single Bi atom on suspended monolayer h-BN with a six-atom nanopore (one ring missing), 6 rim atoms each saturated by one H by rev-vdW-DF2 on r2SCAN+rVV10 geometries (remark: the same calculation in r2SCAN+rVV10 missed its lab check) → binding energy (at its deepest site, against the free atom, positive if bound) 0.21 eV, energy relative to the free atom (at the transition state for passing through) 1.52 eV, energy relative to an adatom on the pristine sheet (at its deepest site) -0.03 eV, energy relative to an adatom on the pristine sheet (at the transition state for passing through) 1.70 eV
zinc selenide ZnSe [F-43m, no. 216], slip by 1/6[11-2] on the (111) plane, in the glide set, under 2% compressive biaxial strain in the plane by r²SCAN → slip vector length 2.267 Å